DFT results

crystal, symmetry, case, theory, remark, result
Ni2Al3, "P-3m1, No. 164", "N at an interstitial site (N(i)), most stable site, N next to 4 Al, host Ni displaced off the lattice sites", r2SCAN, -, vibrational energy ħω of N in the fixed host (lowest of three modes) 34 meV; vibrational energy ħω of N in the fixed host (middle of three modes) 65 meV; vibrational energy ħω of N in the fixed host (highest of three modes) 81 meV
RuO2, "P42/mnm, No. 136", "N at an interstitial site (N(i)), most stable site, N takes a site of O and pushes that atom out, N next to 1 O, host O displaced off the lattice sites", r2SCAN, "run without spin, though r2SCAN would give the crystal moments", vibrational energy ħω of N in the fixed host (lowest of three modes) 37 meV; vibrational energy ħω of N in the fixed host (middle of three modes) 67 meV; vibrational energy ħω of N in the fixed host (highest of three modes) 117 meV
W2C, "P-31m, No. 162", "diffusion of interstitial N, at rest N takes a site of C and pushes that atom out, at the highest saddle for diffusion within the (001) plane, N next to 4 W", r2SCAN, -, vibrational energy ħω of N in the fixed host (lower of two modes across the path) 49 meV; vibrational energy ħω of N in the fixed host (higher of two modes across the path) 108 meV